r²SCAN-D4/SMD//B3LYP-D4 gives the aqueous reaction Si(CH3)3(NHSiH3) + H2O2 → Si(CH3)3(OOH) + SiH3(NH2) (undissociated molecules at 1 mol/L in pure water, no explicit solvent) (remark: checked against only a few measurements) a change in Gibbs energy on reaction at 25 °C of -31.2 kJ mol⁻¹.

PBE0-D3(BJ)/SMD//B3LYP-D4 predicts that the aqueous reaction SiH2(NH2)2 + H2O → SiH(OH)(NH2)2 + H2 (undissociated molecules at 1 mol/L in pure water, no explicit solvent) (remark: checked against only a few measurements) has a change in Gibbs energy on reaction at 25 °C of -81.4 kJ mol⁻¹.

r²SCAN-D4/SMD//B3LYP-D4 gives the aqueous reaction H4F2N2Si2 (SMILES F[Si]1(F)N[SiH2]N1) + H3PO4 → SiF2(NHSiH2NH2)(OP(O)(OH)2) (non-ionized species at 1 mol·L⁻¹ in pure water, solvent not modeled explicitly) (remark: checked against only a few measurements) a change in Gibbs energy on reaction at 25 °C of -121.5 kJ mol⁻¹.

PBE0-D3(BJ)/SMD//B3LYP-D4 gives the transformation of S(O)2(OH)(OOH) plus GeH(OH)2(GeH3) into H2SO4 plus GeH(OH)2(OGeH3) under aqueous conditions (non-ionized species at 1 mol·L⁻¹ in pure water, solvent not modeled explicitly) (remark: checked against only a few measurements) a change in Gibbs energy on reaction at 25 °C of -379.1 kJ mol⁻¹.

r²SCAN-D4/SMD//B3LYP-D4 gives the transformation of H2O plus Si(SiH3)3(NHSiH3) into SiH3(NH2) plus Si(OH)(SiH3)3 under aqueous conditions (non-ionized species at 1 mol·L⁻¹ in pure water, solvent not modeled explicitly) (remark: checked against only a few measurements) a change in Gibbs energy on reaction at 25 °C of -29.3 kJ mol⁻¹.

ωB97M-V/C-PCM//B3LYP-D4 gives the transformation of CH3C(O)OOH plus SiF(OH)2(GeH3) into CH3COOH plus SiF(OH)2(OGeH3) under aqueous conditions (non-ionized species at 1 mol·L⁻¹ in pure water, solvent not modeled explicitly) (remark: checked against only a few measurements) a change in Gibbs energy on reaction at 25 °C of -470.9 kJ mol⁻¹.

ωB97M-V/SMD//B3LYP-D4 gives the aqueous reaction H2O2 + H16GeOSi9 (SMILES O[Si]12[SiH2][SiH]3[SiH2][SiH]([SiH2][SiH]([SiH2]3)[GeH2]1)[SiH2]2) → H2O + H16GeO2Si9 (SMILES O[Si]12[O][GeH2][SiH]3[SiH2][SiH]([SiH2][SiH]([SiH2]3)[SiH2]1)[SiH2]2) (non-ionized species at 1 mol·L⁻¹ in pure water, solvent not modeled explicitly) (remark: checked against only a few measurements) a change in Gibbs energy on reaction at 25 °C of -426.1 kJ mol⁻¹ and a ΔE_rxn (electronic) of -442.0 kJ mol⁻¹.

PBE0-D3(BJ)/SMD//B3LYP-D4 predicts that the aqueous reaction HF + H16Ge10 (SMILES [GeH2]1[GeH]2[GeH2][GeH]3[GeH2][GeH]1[GeH2][GeH]([GeH2]2)[GeH2]3) → H17FGe10 (SMILES [F][GeH]1[GeH2][GeH]2[GeH2][GeH]([GeH3])[GeH2][GeH]([GeH2]1)[GeH2]2) (non-ionized species at 1 mol·L⁻¹ in pure water, solvent not modeled explicitly) (remark: checked against only a few measurements; the continuum hydrates HF too weakly) has a change in Gibbs energy on reaction at 25 °C of 27.4 kJ mol⁻¹.

ωB97M-V/SMD//B3LYP-D4 gives H2O2 + W(O)2(OH)(NHW(O)2(OH)) → W(O)2(OH)(NH2) + W(O)2(OH)(OOH) (in water) (non-ionized species at 1 mol·L⁻¹ in pure water, solvent not modeled explicitly) (remark: checked against only a few measurements) a change in Gibbs energy on reaction at 25 °C of -33.3 kJ mol⁻¹ and a ΔE_rxn (electronic) of -38.0 kJ mol⁻¹.

ωB97M-V/C-PCM//B3LYP-D4 predicts that the aqueous reaction CH3C(O)OOH + H16GeSi9 (SMILES [SiH2]1[SiH]2[SiH2][SiH]3[SiH2][SiH]1[SiH2][SiH]([SiH2]2)[GeH2]3) → CH3COOH + H16GeOSi9 (SMILES [O]1[GeH2][SiH]2[SiH2][SiH]3[SiH2][SiH]1[SiH2][SiH]([SiH2]3)[SiH2]2) (non-ionized species at 1 mol·L⁻¹ in pure water, solvent not modeled explicitly) (remark: checked against only a few measurements) has a change in Gibbs energy on reaction at 25 °C of -392.3 kJ mol⁻¹.

ωB97M-V/C-PCM//B3LYP-D4 predicts that HCl + W(O)2(OH)(NHW(O)2(OH)) → W(O)2(OH)(NH2) + W(O)2Cl(OH) (in water) (non-ionized species at 1 mol·L⁻¹ in pure water, solvent not modeled explicitly) (remark: checked against only a few measurements) has a change in Gibbs energy on reaction at 25 °C of -55.2 kJ mol⁻¹.

ωB97M-V/SMD//B3LYP-D4 predicts that the aqueous reaction H2O + H16GeSi9 (SMILES [SiH2]1[SiH]2[SiH2][SiH]3[SiH2][SiH]1[SiH2][GeH]([SiH2]2)[SiH2]3) → H18GeOSi9 (SMILES O[SiH2][SiH]1[SiH2][SiH]2[SiH2][GeH2][SiH2][SiH]([SiH2]1)[SiH2]2) (non-ionized species at 1 mol·L⁻¹ in pure water, solvent not modeled explicitly) (remark: checked against only a few measurements) has a change in Gibbs energy on reaction at 25 °C of -14.4 kJ mol⁻¹ and a ΔE_rxn (electronic) of -37.8 kJ mol⁻¹.

r²SCAN-D4/SMD//B3LYP-D4 gives the formation of SiF3(OC(O)(CH3)) and SiH3(OH) from CH3COOH and SiF3(OSiH3) in water (non-ionized species at 1 mol·L⁻¹ in pure water, solvent not modeled explicitly) (remark: checked against only a few measurements) a change in Gibbs energy on reaction at 25 °C of 40.7 kJ mol⁻¹.

ωB97M-V/SMD//B3LYP-D4 predicts that HF + SiF3(OHf(OH)3) → SiF4 + Hf(OH)4 (in water) (non-ionized species at 1 mol·L⁻¹ in pure water, solvent not modeled explicitly) (remark: checked against only a few measurements; the continuum hydrates HF too weakly) has a change in Gibbs energy on reaction at 25 °C of 16.9 kJ mol⁻¹ and a ΔE_rxn (electronic) of 28.8 kJ mol⁻¹.

PBE0-D3(BJ)/SMD//B3LYP-D4 predicts that the aqueous reaction H3PO4 + HfF3(NH2) → NH3 + P(O)(OH)2(OHfF3) (undissociated molecules at 1 mol/L in pure water, no explicit solvent) (remark: checked against only a few measurements) has a change in Gibbs energy on reaction at 25 °C of -78.2 kJ mol⁻¹.

ωB97M-V/SMD//B3LYP-D4 gives the transformation of H2O plus Sn(OH)3(OSiF3) into SiF3(OH) plus Sn(OH)4 under aqueous conditions (non-ionized species at 1 mol·L⁻¹ in pure water, solvent not modeled explicitly) (remark: checked against only a few measurements) a change in Gibbs energy on reaction at 25 °C of 1.3 kJ mol⁻¹ and a ΔE_rxn (electronic) of 23.3 kJ mol⁻¹.

ωB97M-V/C-PCM//B3LYP-D4 predicts that the transformation of HF plus SiH2(OH)(GeH3) into SiH2F(GeH3) plus H2O under aqueous conditions (non-ionized species at 1 mol·L⁻¹ in pure water, solvent not modeled explicitly) (remark: checked against only a few measurements) has a change in Gibbs energy on reaction at 25 °C of -28.1 kJ mol⁻¹.

ωB97M-V/SMD//B3LYP-D4 gives the aqueous reaction H3PO4 + Sc(OH)2(OScCl2(H2O))(H2O) → ScCl2(OP(O)(OH)2)(H2O) + Sc(OH)3(H2O) (non-ionized species at 1 mol·L⁻¹ in pure water, solvent not modeled explicitly) (remark: checked against only a few measurements) a change in Gibbs energy on reaction at 25 °C of 7.4 kJ mol⁻¹ and a ΔE_rxn (electronic) of 9.2 kJ mol⁻¹.

ωB97M-V/C-PCM//B3LYP-D4 predicts that the transformation of CH3C(O)OOH plus SiH2(NH2)2 into CH3COOH plus SiH(OH)(NH2)2 under aqueous conditions (non-ionized species at 1 mol·L⁻¹ in pure water, solvent not modeled explicitly) (remark: checked against only a few measurements) has a change in Gibbs energy on reaction at 25 °C of -444.6 kJ mol⁻¹.

r²SCAN-D4/SMD//B3LYP-D4 predicts that the aqueous reaction NH2OH + GeH2(SiH3)2 → GeH(ONH2)(SiH3)2 + H2 (undissociated molecules at 1 mol/L in pure water, no explicit solvent) (remark: checked against only a few measurements) has a change in Gibbs energy on reaction at 25 °C of 10.3 kJ mol⁻¹.

ωB97M-V/SMD//B3LYP-D4 predicts that HCl + In(NH2)2(NH3)(NHIn(NH2)2(NH3)) → InCl(NH2)2(NH3) + In(NH2)3(NH3) (in water) (non-ionized species at 1 mol·L⁻¹ in pure water, solvent not modeled explicitly) (remark: checked against only a few measurements) has a change in Gibbs energy on reaction at 25 °C of -122.7 kJ mol⁻¹ and a ΔE_rxn (electronic) of -110.0 kJ mol⁻¹.

r²SCAN-D4/SMD//B3LYP-D4 gives HF + Ti(OH)3(OTiF2(OH)) → TiF3(OH) + Ti(OH)4 (in water) (non-ionized species at 1 mol·L⁻¹ in pure water, solvent not modeled explicitly) (remark: checked against only a few measurements; the continuum hydrates HF too weakly) a change in Gibbs energy on reaction at 25 °C of -23.1 kJ mol⁻¹.

r²SCAN-D4/SMD//B3LYP-D4 predicts that HCl + Hf(OH)3(OHfF2(OH)) → HfF2Cl(OH) + Hf(OH)4 (in water) (non-ionized species at 1 mol·L⁻¹ in pure water, solvent not modeled explicitly) (remark: checked against only a few measurements) has a change in Gibbs energy on reaction at 25 °C of -16.6 kJ mol⁻¹.

ωB97M-V/C-PCM//B3LYP-D4 predicts that the transformation of H2O2 plus Ge(OH)(OGeOH) into Ge(OH)(OOH) plus Ge(OH)2 under aqueous conditions (non-ionized species at 1 mol·L⁻¹ in pure water, solvent not modeled explicitly) (remark: checked against only a few measurements) has a change in Gibbs energy on reaction at 25 °C of 9.5 kJ mol⁻¹.

LC-ωPBE-D3(BJ)/SMD//B3LYP-D4 gives the transformation of Br2 plus Al(OH)2(PH2)(H2O) into PH2Br plus AlBr(OH)2(H2O) under aqueous conditions (non-ionized species at 1 mol·L⁻¹ in pure water, solvent not modeled explicitly) (remark: checked against only a few measurements) a change in Gibbs energy on reaction at 25 °C of -243.6 kJ mol⁻¹.

PBE0-D3(BJ)/SMD//B3LYP-D4 gives H2O2 + TiF3(OSi(OH)3) → TiF3(OOH) + Si(OH)4 (in water) (non-ionized species at 1 mol·L⁻¹ in pure water, solvent not modeled explicitly) (remark: checked against only a few measurements) a change in Gibbs energy on reaction at 25 °C of 2.3 kJ mol⁻¹.

DLPNO-CCSD(T)/CBS//B3LYP-D4 plus ωB97M-V/SMD solvation predicts that the aqueous reaction HF + H5FO9Si6 (SMILES F[Si]12O[SiH]3O[SiH]4O[SiH](O3)O[SiH](O[SiH](O4)O1)O2) → H6F2O9Si6 (SMILES O[SiH]1O[SiH]2O[SiH](O1)O[SiH]1O[SiH](O2)O[Si](F)(F)O1) (non-ionized species at 1 mol·L⁻¹ in pure water, solvent not modeled explicitly) (remark: checked against only a few measurements; the continuum hydrates HF too weakly) has a change in Gibbs energy on reaction at 25 °C of -13.9 kJ mol⁻¹.

DLPNO-CCSD(T)/CBS//B3LYP-D4 plus ωB97M-V/SMD solvation predicts that the aqueous reaction H2O2 + H6O5Si3 (SMILES O[Si]1(O)O[SiH2]O[SiH2]O1) → Si(OH)2(OOH)(OSiH2OSiH2OH) (undissociated molecules at 1 mol/L in pure water, no explicit solvent) (remark: checked against only a few measurements) has a change in Gibbs energy on reaction at 25 °C of 38.7 kJ mol⁻¹.

PBE0-D3(BJ)/SMD//B3LYP-D4 predicts that the transformation of HF plus Ge(GeH3)3(OGeH3) into GeF(GeH3)2(OGeH3) plus GeH4 under aqueous conditions (non-ionized species at 1 mol·L⁻¹ in pure water, solvent not modeled explicitly) (remark: checked against only a few measurements; the continuum hydrates HF too weakly) has a change in Gibbs energy on reaction at 25 °C of -32.4 kJ mol⁻¹.

LC-ωPBE-D3(BJ)/SMD//B3LYP-D4 gives the transformation of NH2OH plus Ge(OH)(SiH3)3 into Ge(OH)(ONH2)(SiH3)2 plus SiH4 under aqueous conditions (non-ionized species at 1 mol·L⁻¹ in pure water, solvent not modeled explicitly) (remark: checked against only a few measurements) a change in Gibbs energy on reaction at 25 °C of -9.0 kJ mol⁻¹.

LC-ωPBE-D3(BJ)/SMD//B3LYP-D4 gives the reaction of CH3C(O)OOH with Si(OH)3(Si(GeH3)3) in water to give CH3COOH and Si(OH)3(OSi(GeH3)3) (non-ionized species at 1 mol·L⁻¹ in pure water, solvent not modeled explicitly) (remark: checked against only a few measurements) a change in Gibbs energy on reaction at 25 °C of -508.2 kJ mol⁻¹.

ωB97M-V/SMD//B3LYP-D4 gives HF + SiF3(SiH(SiH3)2) → SiF4 + SiH2(SiH3)2 (in water) (non-ionized species at 1 mol·L⁻¹ in pure water, solvent not modeled explicitly) (remark: checked against only a few measurements; the continuum hydrates HF too weakly) a change in Gibbs energy on reaction at 25 °C of -123.1 kJ mol⁻¹ and a ΔE_rxn (electronic) of -112.0 kJ mol⁻¹.